PET-OMat-S (machine-learned potential) run on CrCo2PdN (P4/mmm), +2.4% uniaxial strain along [001] finished: mean atomic volume = 11.2 Å^3/atom
SOGGA run on NiIrCu6 (P4/mmm), +1% biaxial strain in the (001) plane finished: mean atomic volume = 11.5 Å^3/atom
SevenNet-l3i5 (machine-learned potential) run on Ga3Pt4TiSr2 (P-4m2, #115) finished: mean atomic volume = 20.3 Å^3/atom
N12 run on Al3Bi2P3S3 (Pmm2, #25) finished: mean atomic volume = 25.3 Å^3/atom